Calculated properties

Mg2Pt3In [Cmmm] / r2SCAN / In quadrupolar coupling constant C_Q (absolute value): 32.6 MHz / highest nuclear quadrupole resonance frequency of indium: 5.12 MHz
Cu2InBSe4 [I-4] / r2SCAN / B quadrupolar coupling constant C_Q (absolute value): 0.0083 MHz / highest nuclear quadrupole resonance frequency of boron: 0.0042 MHz / selenium electric field gradient (V_zz): 19.9 ×10²¹ V/m² / quadrupole asymmetry parameter for selenium: 0.88
Na2MgMnO4 [P2/m] / r2SCAN+U / Mn quadrupolar coupling constant C_Q (absolute value): 55.2 MHz / highest nuclear quadrupole resonance frequency of manganese: 16.3 MHz
double perovskite Sr2InTaO6 / r2SCAN / In quadrupolar coupling constant C_Q (absolute value): 16.9 MHz / highest nuclear quadrupole resonance frequency of indium: 2.79 MHz / tantalum electric field gradient (V_zz): 2.09 ×10²¹ V/m² / quadrupole asymmetry parameter for tantalum: 0.56 / Ta quadrupolar coupling constant C_Q (absolute value): 160 MHz / highest nuclear quadrupole resonance frequency of tantalum: 33.1 MHz
TiPdZn [P-3m1] / r2SCAN / Pd quadrupolar coupling constant C_Q (absolute value): 21.1 MHz / highest nuclear quadrupole resonance frequency of palladium: 6.32 MHz
SrCaCuSe3 [Cmcm] / r2SCAN+rVV10 / Ca quadrupolar coupling constant C_Q (absolute value): 0.427 MHz / highest nuclear quadrupole resonance frequency of calcium: 0.088 MHz / copper electric field gradient (V_zz): 0.70 ×10²¹ V/m² / quadrupole asymmetry parameter for copper: 0.40 / Cu quadrupolar coupling constant C_Q (absolute value): 3.74 MHz / highest nuclear quadrupole resonance frequency of copper: 1.92 MHz
K2VTe3O12 [R-3m] / r2SCAN / V quadrupolar coupling constant C_Q (absolute value): 12.4 MHz / highest nuclear quadrupole resonance frequency of vanadium: 2.65 MHz / tellurium electric field gradient (V_zz): -17.5 ×10²¹ V/m² / quadrupole asymmetry parameter for tellurium: 0.21
CaIn6Bi [Cmmm] / r2SCAN / Bi quadrupolar coupling constant C_Q (absolute value): 265 MHz / highest nuclear quadrupole resonance frequency of bismuth: 42.7 MHz
CaLaFe2O6 [P21/m] / r2SCAN+U / La quadrupolar coupling constant C_Q (absolute value): 29.2 MHz / highest nuclear quadrupole resonance frequency of lanthanum: 5.80 MHz
Rb2Au2ZrSe4 [C222] / r2SCAN+rVV10 / Zr quadrupolar coupling constant C_Q (absolute value): 5.86 MHz / highest nuclear quadrupole resonance frequency of zirconium: 1.76 MHz / selenium electric field gradient (V_zz): 17.0 ×10²¹ V/m² / quadrupole asymmetry parameter for selenium: 0.79
GaSi2HS [R3m] / r2SCAN+rVV10 / H quadrupolar coupling constant C_Q (absolute value): 0.095 MHz / highest nuclear quadrupole resonance frequency of hydrogen: 0.072 MHz / sulfur electric field gradient (V_zz): -9.12 ×10²¹ V/m² / quadrupole asymmetry parameter for sulfur: 0.00 / S quadrupolar coupling constant C_Q (absolute value): 15.3 MHz / highest nuclear quadrupole resonance frequency of sulfur: 7.65 MHz
Mg14ZrZn [P-6m2] / r2SCAN / Zn quadrupolar coupling constant C_Q (absolute value): 1.36 MHz / highest nuclear quadrupole resonance frequency of zinc: 0.408 MHz
Na2TiSb2S6 [C2/m] / r2SCAN / Ti quadrupolar coupling constant C_Q (absolute value): 14.9 MHz / highest nuclear quadrupole resonance frequency of titanium: 3.19 MHz / antimony electric field gradient (V_zz): 3.96 ×10²¹ V/m² / quadrupole asymmetry parameter for antimony: 0.18 / Sb quadrupolar coupling constant C_Q (absolute value): 52.0 MHz / highest nuclear quadrupole resonance frequency of antimony: 15.5 MHz
SrLa2SnC [P4/mmm] / r2SCAN / La quadrupolar coupling constant C_Q (absolute value): 175 MHz / highest nuclear quadrupole resonance frequency of lanthanum: 37.5 MHz / tin electric field gradient (V_zz): 4.13 ×10²¹ V/m² / quadrupole asymmetry parameter for tin: 0.00 / carbon electric field gradient (V_zz): 0.56 ×10²¹ V/m² / quadrupole asymmetry parameter for carbon: 0.00
RbCoF4 [P-1] / r2SCAN+U / Co quadrupolar coupling constant C_Q (absolute value): 196 MHz / highest nuclear quadrupole resonance frequency of cobalt: 41.8 MHz
ZrNiPdAl5 [I4mm] / r2SCAN / Ni quadrupolar coupling constant C_Q (absolute value): 4.31 MHz / highest nuclear quadrupole resonance frequency of nickel: 2.15 MHz
Na3CoSc3O8 [R-3m] / r2SCAN+U / Co quadrupolar coupling constant C_Q (absolute value): 123 MHz / highest nuclear quadrupole resonance frequency of cobalt: 26.3 MHz / scandium electric field gradient (V_zz): 4.74 ×10²¹ V/m² / quadrupole asymmetry parameter for scandium: 0.10 / Sc quadrupolar coupling constant C_Q (absolute value): 25.2 MHz / highest nuclear quadrupole resonance frequency of scandium: 5.39 MHz
Cs3SbS4·H2O [P21/c] / r2SCAN+rVV10 / O quadrupolar coupling constant C_Q (absolute value): 8.15 MHz / highest nuclear quadrupole resonance frequency of oxygen: 2.21 MHz
CsRbSnSe2S [C2/m] / r2SCAN+rVV10 / Rb quadrupolar coupling constant C_Q (absolute value): 5.25 MHz / highest nuclear quadrupole resonance frequency of rubidium: 2.65 MHz / tin electric field gradient (V_zz): -12.9 ×10²¹ V/m² / quadrupole asymmetry parameter for tin: 0.90 / sulfur electric field gradient (V_zz): -12.8 ×10²¹ V/m² / quadrupole asymmetry parameter for sulfur: 0.45
C13H19NO [Cc] / r2SCAN+rVV10 / N quadrupolar coupling constant C_Q (absolute value): 3.55 MHz / highest nuclear quadrupole resonance frequency of nitrogen: 2.70 MHz
CsLiCeCl6 [P-31c] / r2SCAN+rVV10 / Li quadrupolar coupling constant C_Q (absolute value): 0.014 MHz / highest nuclear quadrupole resonance frequency of lithium: 0.007 MHz / cerium electric field gradient (V_zz): 0.55 ×10²¹ V/m² / quadrupole asymmetry parameter for cerium: 0.00 / chlorine electric field gradient (V_zz): 3.37 ×10²¹ V/m² / quadrupole asymmetry parameter for chlorine: 0.61
SrIr2Sb2 [C2/m] / r2SCAN / Sb quadrupolar coupling constant C_Q (absolute value): 269 MHz / highest nuclear quadrupole resonance frequency of antimony: 80.8 MHz
Sr2ZnZrS5 [Cmc21] / r2SCAN / Zr quadrupolar coupling constant C_Q (absolute value): 24.3 MHz / highest nuclear quadrupole resonance frequency of zirconium: 7.05 MHz
Ba3ZnGa2 [Cmmm] / r2SCAN / Ga quadrupolar coupling constant C_Q (absolute value): 2.90 MHz / highest nuclear quadrupole resonance frequency of gallium: 1.51 MHz
Fr2CuVS4 [Fddd] / r2SCAN+rVV10 / S quadrupolar coupling constant C_Q (absolute value): 5.69 MHz / highest nuclear quadrupole resonance frequency of sulfur: 3.15 MHz
CuMgO2 [I41/amd] / r2SCAN+U / Mg quadrupolar coupling constant C_Q (absolute value): 9.31 MHz / highest nuclear quadrupole resonance frequency of magnesium: 2.79 MHz / oxygen electric field gradient (V_zz): 9.47 ×10²¹ V/m² / quadrupole asymmetry parameter for oxygen: 0.23 / O quadrupolar coupling constant C_Q (absolute value): 5.86 MHz / highest nuclear quadrupole resonance frequency of oxygen: 1.74 MHz
Tl3Sc2InSe6 [C2/m] / r2SCAN+rVV10 / In quadrupolar coupling constant C_Q (absolute value): 5.98 MHz / highest nuclear quadrupole resonance frequency of indium: 0.995 MHz
Ba2IrNSe [P4/mmm] / r2SCAN+rVV10 / N quadrupolar coupling constant C_Q (absolute value): 2.26 MHz / highest nuclear quadrupole resonance frequency of nitrogen: 1.69 MHz / selenium electric field gradient (V_zz): -9.56 ×10²¹ V/m² / quadrupole asymmetry parameter for selenium: 0.00
C14H15ClN2OPd [P-1] / r2SCAN+rVV10 / Cl quadrupolar coupling constant C_Q (absolute value): 16.9 MHz / highest nuclear quadrupole resonance frequency of chlorine: 8.58 MHz
scheelite-type thorium germanate / r2SCAN / Ge quadrupolar coupling constant C_Q (absolute value): 24.1 MHz / highest nuclear quadrupole resonance frequency of germanium: 4.02 MHz / oxygen electric field gradient (V_zz): 9.48 ×10²¹ V/m² / quadrupole asymmetry parameter for oxygen: 0.25 / O quadrupolar coupling constant C_Q (absolute value): 5.87 MHz / highest nuclear quadrupole resonance frequency of oxygen: 1.74 MHz
K3LiAs2O7 [C2221] / r2SCAN / As quadrupolar coupling constant C_Q (absolute value): 110 MHz / highest nuclear quadrupole resonance frequency of arsenic: 55.3 MHz
Na3MoO4Cl [P4/nmm] / r2SCAN / O quadrupolar coupling constant C_Q (absolute value): 1.07 MHz / highest nuclear quadrupole resonance frequency of oxygen: 0.299 MHz / chlorine electric field gradient (V_zz): -1.90 ×10²¹ V/m² / quadrupole asymmetry parameter for chlorine: 0.00 / Cl quadrupolar coupling constant C_Q (absolute value): 3.74 MHz / highest nuclear quadrupole resonance frequency of chlorine: 1.87 MHz